Computed values

LAK gives tetragonal CoCuAl$_2$ in P4/mmm (+3% strain applied along the [001] axis) a N(E) within ~0.2 eV of E$_F$ of 0.292 states/eV per atom, an average band velocity magnitude at E$_F$ of 6.756 10⁵ m/s, a spin polarization P close to the Fermi level of -8.30 % and a largest single-site spin moment (m$_{max}$) of 0.827 μ_B.
r²SCAN predicts that monoclinic PtNi$_3$Ge$_2$Si$_2$ in Pm (under an applied pressure of 3 GPa) has a N(E) within ~0.2 eV of E$_F$ of 0.301 states/eV per atom.
PBEsol predicts that orthorhombic Pt$_3$Cd$_3$Pb$_2$ in Pmm2 (remark: doubtful) has a N(E) within ~0.2 eV of E$_F$ of 0.363 states/eV per atom.
optB88-vdW gives trigonal RuCo$_2$Si$_6$ in P$\bar{3}$m1 a N(E) within ~0.2 eV of E$_F$ of 0.350 states/eV per atom.
r²SCAN predicts that rhombohedral ZrTaC$_2$ in R$\bar{3}$m has a N(E) within ~0.2 eV of E$_F$ of 0.271 states/eV per atom and an average band velocity magnitude at E$_F$ of 7.652 10⁵ m/s.
LDA predicts that Hf2S3Se in P3m1 (remark: doubtful) has a N(E) within ~0.2 eV of E$_F$ of 0.151 states/eV per atom.
r2SCAN+rVV10 gives NiAs-type manganese monoantimonide a N(E) within ~0.2 eV of E$_F$ of 0.414 states/eV per atom, a spin polarization P close to the Fermi level of 9.43 % and a largest single-site spin moment (m$_{max}$) of 3.652 μ_B. Measurements on MnSb (P63/mmc) find an ordered moment of 3.3 μB (powder, for Mn, 293 K, form factor extrapolated to H = 0, neutron diffraction).
PBEsol gives orthorhombic Ni$_4$AuCuSn$_2$ in Amm2 (-1% strain applied along the [100] axis) a N(E) within ~0.2 eV of E$_F$ of 0.576 states/eV per atom, an E(ε) − E(0) of 0.440 meV per atom and a longitudinal stress in uniaxial tension (+) or compression (−) of -1.155 GPa.
PBEsol gives monoclinic MgCd$_2$ in C2/m (biaxially strained by -1% in the (001) plane) a N(E) within ~0.2 eV of E$_F$ of 0.274 states/eV per atom, an E(ε) − E(0) of 1.701 meV per atom and a mean in-plane stress σ$_∥$ (positive = tensile) of -0.981 GPa.
PBEsol predicts that orthorhombic TiNbSi$_4$ in Amm2 has a N(E) within ~0.2 eV of E$_F$ of 0.416 states/eV per atom.
PBEsol predicts that orthorhombic PdNiSi$_2$ in Pmc2$_1$ (-2.4% strain applied along the [100] axis) has a N(E) within ~0.2 eV of E$_F$ of 0.287 states/eV per atom and a longitudinal stress in uniaxial tension (+) or compression (−) of -1.717 GPa.
r2SCAN+rVV10 gives monoclinic Ge$_4$C in C2/m a N(E) within ~0.2 eV of E$_F$ of 0.061 states/eV per atom.
PBEsol predicts that orthorhombic NbWMo$_3$ in Fmm2 has a N(E) within ~0.2 eV of E$_F$ of 0.504 states/eV per atom.
PBE predicts that trigonal HfPd$_2$Te$_4$Se$_2$ in P3m1 has a N(E) within ~0.2 eV of E$_F$ of 0.486 states/eV per atom.
PBEsol gives tetragonal Mg$_2$Co$_3$Ni$_3$C$_2$ in P$\bar{4}$m2 a N(E) within ~0.2 eV of E$_F$ of 0.619 states/eV per atom.
LDA gives hexagonal HfZr in P$\bar{6}$m2 (biaxially strained by -1.5% in the (0001) plane) a N(E) within ~0.2 eV of E$_F$ of 0.948 states/eV per atom.
PBE predicts that rhombohedral Si$_2$VMo$_2$N$_5$ in R3m has a N(E) within ~0.2 eV of E$_F$ of 0.438 states/eV per atom.
PBE gives orthorhombic Re$_3$B in Cmcm (biaxially strained by -0.75% in the (001) plane) a N(E) within ~0.2 eV of E$_F$ of 0.568 states/eV per atom.
optB86b-vdW predicts that tetragonal WMoSi$_4$ in P4/mmm has a N(E) within ~0.2 eV of E$_F$ of 0.087 states/eV per atom.
GFN1-xTB (tight binding) gives trigonal Ge$_5$C in P3m1 a N(E) within ~0.2 eV of E$_F$ of 0.113 states/eV per atom.
PBEsol predicts that trigonal WMoC in P3m1 (-3% strain applied along the [1$\bar{1}$00] axis) has a N(E) within ~0.2 eV of E$_F$ of 0.478 states/eV per atom, an average band velocity magnitude at E$_F$ of 6.572 10⁵ m/s, an E(ε) − E(0) of 15.97 meV per atom and a longitudinal stress in uniaxial tension (+) or compression (−) of -13.09 GPa.
r²SCAN gives a two-dimensional crystal of NbSSe (in-plane uniaxial ε = +1.5%, ⊥ shortest lattice translation) a N(E) within ~0.2 eV of E$_F$ of 0.933 states/eV per atom, an E(ε) − E(0) of 2.118 meV per atom and a σ$_{2D}$ (uniaxial, tensile positive) of 1.311 N/m.
PBEsol gives half-Heusler IrMnSb a N(E) within ~0.2 eV of E$_F$ of 0.433 states/eV per atom, an average band velocity magnitude at E$_F$ of 4.287 10⁵ m/s, a spin polarization P close to the Fermi level of 66.36 %, a Voigt–Reuss–Hill shear modulus of 44.96 GPa, a VRH Young's modulus of 123.2 GPa and a C$_{11}$ of 208.2 GPa.
PBEsol gives monoclinic KFeSSe in Cc (biaxially strained by +1.2% in the (001) plane) (remark: not the ground state) a N(E) within ~0.2 eV of E$_F$ of 0.471 states/eV per atom, a spin polarization P close to the Fermi level of 39.53 %, a largest single-site spin moment (m$_{max}$) of 2.255 μ_B, an E(ε) − E(0) of 0.946 meV per atom and a mean in-plane stress σ$_∥$ (positive = tensile) of 0.489 GPa.